First-principles data

Calculations on Mo (bcc) sigma-5 (310)[001] symmetric tilt boundary containing Li (preferred interstitial site, areal solute density 1/0.78 nm⁻²) with r2SCAN (remark: this method missed its lab check) yield a segregation energy relative to a substitutional site in bulk Mo (negative = favorable segregation) of 0.25 eV.